DFT results

K2NiSb2 in Cmcm by r²SCAN → mass per unit volume 4.04 g/cc, formation energy with respect to competing phases 27 meV per atom, cohesive energy of the solid 2.73 eV per atom
W2Au in Cmme, No. 67 by OFR2 → calculated E_g 0.00 eV